First-principles data

- rhombohedral perovskite HgTiO<sub>3</sub> (space group R-3c): r2SCAN+U shear modulus 88 GPa, Young's modulus 230 GPa
- Ac<sub>2</sub>PoO<sub>2</sub> (space group I4/mmm): r²SCAN shear modulus 33 GPa, Young's modulus 85 GPa
- Sr<sub>3</sub>Al<sub>10</sub>Si<sub>2</sub> (space group C2/m): r²SCAN shear modulus 32 GPa, Young's modulus 83 GPa
- CaNiMnO<sub>4</sub> (space group Pmc2<sub>1</sub>): r2SCAN+U shear modulus 101 GPa, Young's modulus 255 GPa
- Ba3ZnO (space group Cmcm): r²SCAN shear modulus 8 GPa, Young's modulus 21 GPa
- ScZrGe<sub>2</sub> (space group P2/c): r2SCAN+rVV10 shear modulus 66 GPa, Young's modulus 165 GPa
- Sr3SnSe3S (space group R3m): r2SCAN+rVV10 shear modulus 25 GPa, Young's modulus 63 GPa
- MoFe<sub>3</sub>B<sub>4</sub> (space group Pmmn): r²SCAN shear modulus 173 GPa, Young's modulus 420 GPa
- Cu<sub>2</sub>CoGe (space group Pmmn): r²SCAN shear modulus 52 GPa, Young's modulus 140 GPa
- TlYW<sub>2</sub>O<sub>8</sub> (space group C2/c): r2SCAN+rVV10 shear modulus 49 GPa, Young's modulus 130 GPa
- Al35Si2P35 (space group P3m1): r²SCAN shear modulus 50 GPa, Young's modulus 127 GPa
- C<sub>17</sub>H<sub>23</sub> (space group P-3): r2SCAN+rVV10 shear modulus 29 GPa, Young's modulus 68 GPa
- CaAgAsO4 (space group Cmcm): r²SCAN shear modulus 38 GPa, Young's modulus 101 GPa
- EuGe15SiTe31 (space group P1): r2SCAN+rVV10 shear modulus 10 GPa, Young's modulus 24 GPa
- tetragonal BaCN<sub>2</sub>: r²SCAN shear modulus 30 GPa, Young's modulus 77 GPa
- quaternary Heusler MnFeCoSi: r²SCAN shear modulus 131 GPa, Young's modulus 333 GPa
- AgGa<sub>4</sub>As<sub>3</sub>Se<sub>2</sub> (space group I-4m2): r2SCAN+rVV10 shear modulus 30 GPa, Young's modulus 78 GPa
- HfTi<sub>3</sub>C<sub>3</sub>N (space group P2<sub>1</sub>/m): r²SCAN shear modulus 205 GPa, Young's modulus 487 GPa
- Sr<sub>2</sub>AuO<sub>3</sub> (space group C2/m): r²SCAN shear modulus 37 GPa, Young's modulus 98 GPa
- ordered Mg<sub>0.25</sub>Cd<sub>0.75</sub>Se (space group P-43m): r2SCAN+rVV10 shear modulus 15 GPa, Young's modulus 41 GPa
- Li<sub>3</sub>AlSb<sub>2</sub> (space group I-42d): r²SCAN shear modulus 27 GPa, Young's modulus 65 GPa
- Nb<sub>2</sub>Mo<sub>2</sub>O<sub>11</sub> (space group P2<sub>1</sub>2<sub>1</sub>2): r²SCAN shear modulus 55 GPa, Young's modulus 145 GPa
- MgCdGe<sub>2</sub>As<sub>4</sub> (space group I-4): r2SCAN+rVV10 shear modulus 30 GPa, Young's modulus 77 GPa
- AgCdZnTe<sub>3</sub> (space group C2/m): r2SCAN+rVV10 shear modulus 14 GPa, Young's modulus 37 GPa
- α-V<sub>3</sub>S: r²SCAN shear modulus 104 GPa, Young's modulus 268 GPa
- ZrOsTe (space group F-43m): r²SCAN shear modulus 73 GPa, Young's modulus 191 GPa
- Sc2Fe (space group P-1): r²SCAN shear modulus 29 GPa, Young's modulus 76 GPa
- NiAs<sub>2</sub>O<sub>4</sub> (space group P4<sub>2</sub>/mbc): r2SCAN+U shear modulus 31 GPa, Young's modulus 81 GPa
- TaSi<sub>4</sub>N<sub>7</sub> (space group F-43m): r²SCAN shear modulus 136 GPa, Young's modulus 343 GPa
- NbP (space group I4<sub>1</sub>md): r²SCAN shear modulus 117 GPa, Young's modulus 292 GPa
- BaNb2O6 (space group C2/m): r²SCAN shear modulus 41 GPa, Young's modulus 107 GPa
- La<sub>4</sub>ZnSb<sub>2</sub> (space group I-42d): r2SCAN+rVV10 shear modulus 24 GPa, Young's modulus 61 GPa